{"compound": "RbKSe", "space_group": "No. 129", "method": "HSE06 hybrid DFT", "density [g/cm³]": 2.982, "mean distance to the nearest neighbour [Å]": 3.304, "lattice constant a [Å]": 5.163, "lattice constant c [Å]": 8.504, "mean distance from the K site to its 4 nearest neighbours [Å]": 3.265}
{"compound": "HgYOSe", "space_group": "No. 5", "method": "DFT (PBEsol)", "formation energy [eV per atom]": -1.99}